1. bare β-Mo2N(001), recoil ejection of Mo from the surface, kick along the outward normal to the Mo atom, which has 2 Mo-N bonds to the surface and lies 0.43 Å below the highest atom, 1.44 nm² cell at 0 K, one trajectory after a recoil of 7.835 eV: r2SCAN molecular dynamics magnetic moment within the Mo's atomic spheres (at 14.6 fs) 1.80 μB, magnetic moment within the Mo's atomic spheres (at 27.37 fs) 2.82 μB, magnetic moment within the Mo's atomic spheres (at 44.12 fs) 3.51 μB, magnetic moment within the Mo's atomic spheres (at 63.76 fs) 4.00 μB, magnetic moment within the Mo's atomic spheres (at 89.03 fs) 4.31 μB, magnetic moment within the Mo's atomic spheres (at 122.71 fs) 4.45 μB